DFT results

At the r2SCAN on r2SCAN+rVV10 geometries level, a C atom (bonded to 3 H and C; one of 4 alike) of intact adsorbed Zr(OEt)4 on α-cristobalite SiO2(101) with 4.9 single silanols per nm² (coverage 0.61 per nm²) shows a Bader charge of C (ground state) of -0.03 e, a Bader charge of C (with the core hole, counting its charge) of -1.11 e, an adsorbate's gain of Bader electrons with the core hole (which overstates the charge transfer) of 0.04 and a range of the initial-state C 1s shifts over the like atoms (highest less lowest) of 0.21 eV.